Simulation summary

SbSc2 [No. 129] by r²SCAN+rVV10 -> D_calc 5.09 g/cm^3, energy relative to competing phases -31 meV/atom, E_coh per atom 4.66 eV atom⁻¹, density of states at the Fermi energy 0.62 per eV per atom
Pr2NiAs2 [P63/mmc] by r2SCAN (remark: 4f levels left out) -> computed VBM–CBM gap 0.00 eV
LaPd2Si [No. 62], (201)-oriented surface by r2SCAN -> E_surf 1.11 J m-2
Ba2HPd [No. 123], (001)-oriented surface by r2SCAN -> E_surf 0.36 J m-2